Computed values

Q: What does transition-state theory on PBEsol with r²SCAN+rVV10's prefactor give for a single Ru adatom on Cu(111) with In in a quarter of its top layer (remark: not checked against measurements; functionals disagree on its spin; the added element's arrangement is assumed)?
A: The rate per path of hopping in the easiest direction (25 °C) is 3.3 s⁻¹, the rate per path of hopping in the easiest direction (100 °C) is 810 s⁻¹, the rate per path of hopping in the easiest direction (250 °C) is 420000 s⁻¹ and the rate per path of hopping in the easiest direction (400 °C) is 1.4e+07 s⁻¹.

Task: estimate the transition-state theory on PBEsol with r²SCAN+rVV10's prefactor result for a single Mo adatom on one layer of pseudomorphic Rh on Ru(0001) (remark: not checked against measurements; the added element's arrangement is assumed).
Answer: rate per path of hopping in the easiest direction (25 °C) 3800 s⁻¹, rate per path of hopping in the easiest direction (100 °C) 240000 s⁻¹, rate per path of hopping in the easiest direction (250 °C) 2.8e+07 s⁻¹ and rate per path of hopping in the easiest direction (400 °C) 3.8e+08 s⁻¹